Calculated properties

Calculations on the reaction H2* → 2 H* on Mo(110) precovered with 8.9 Cl per nm² (1.12 nm² cell) with RPBE//rev-vdW-DF2 (remark: the layer rearranges into a higher form than its reference, and a lower one may exist) yield a reverse activation barrier from the separately adsorbed products of 0.80 eV.